{"formula": "4H-SiC", "sg": "P63mc", "case": "Fe on Si's site, 4H polytype, charge -2, spin 2, on the hexagonal site of Si, about Cs symmetry, nucleus: C with 3 Si at 1.82 Å and 1 Fe at 2.04 Å, 2.04 Å from the atom with the most spin, mean of 2 alike", "xc": "PBEsol on HSE06 geometries", "remark": "sensitive to the k-mesh", "isotropic ¹³C hyperfine coupling constant [MHz]": -2.16, "b(¹³C) (where A∥ = a + 2b) [MHz]": 2.11, "spin-up minus spin-down electron count in the atom's Voronoi cell [electrons]": 0.097}